Computed values

a 6-atom Ni cluster on Rh(111), unreacted with the surface
functional: GGA-PBEsol
remark: the same calculation in r2SCAN+rVV10 missed its lab check; the program warned about an electronic state
energy of the heaped or upright form less the flat-lying form: 1.13 eV

Au_2 cluster on the clean GaN(10-10) surface, unreacted with the surface
functional: HSE06+D3(BJ)//r2SCAN+rVV10
remark: the same calculation in r2SCAN+rVV10 missed its lab check
energy of the heaped or upright form less the flat-lying form: 0.72 eV

supported Pd_4 cluster on bare α-Al₂O₃(0001), unreacted with the surface
functional: GGA-PBEsol
remark: the same calculation in r2SCAN+rVV10 missed its lab check; the flat form isn't level
energy of the heaped or upright form less the flat-lying form: 0.48 eV

a 4-atom Pd cluster on monolayer WSe2, unreacted with the surface
functional: HSE06+D3(BJ)//r2SCAN+rVV10
remark: the same calculation in r2SCAN+rVV10 missed its lab check
energy of the heaped or upright form less the flat-lying form: 0.20 eV

Ta cluster with 4 atoms on W(110), unreacted with the surface
functional: RPBE
remark: the same calculation in r2SCAN+rVV10 missed its lab check
energy of the heaped or upright form less the flat-lying form: 2.66 eV

2-atom Ag cluster on α-cristobalite SiO₂(101) at 4.9 F nm⁻², unreacted with the surface
functional: HSE06+D3(BJ)//r2SCAN+rVV10
remark: the same calculation in r2SCAN+rVV10 missed its lab check
energy of the heaped or upright form less the flat-lying form: 0.01 eV

a 3-atom Mn cluster on monolayer MoS2, unreacted with the surface
functional: rev-vdW-DF2
remark: the same calculation in r2SCAN+rVV10 missed its lab check; rests on an intact structure that is metastable against reacting with the surface; its magnetic state differs between methods
energy of the heaped or upright form less the flat-lying form: 0.20 eV

a 6-atom Pt cluster on TiN(111), with a full layer of NH in the places of the next N, unreacted with the surface
functional: RPBE
remark: the same calculation in r2SCAN+rVV10 missed its lab check; a lower flat form between the capping groups may have been missed; a larger cell may hold a lower, longer shape; an idealized termination
energy of the heaped or upright form less the flat-lying form: 0.83 eV

6-atom Mo cluster on bare Ta-terminated θ-TaN(0001), unreacted with the surface
functional: GGA-PBEsol
remark: the same calculation in r2SCAN+rVV10 missed its lab check; a larger cell may hold a lower, longer shape
energy of the heaped or upright form less the flat-lying form: 0.78 eV

3-atom Al cluster on Ru(0001), with a full layer of H in fcc hollows, unreacted with the surface
functional: r2SCAN+rVV10
remark: this method missed its lab check; rests on an intact structure that is metastable against reacting with the surface; the heaped form may be barely stable, or a saddle
energy of the heaped or upright form less the flat-lying form: 1.24 eV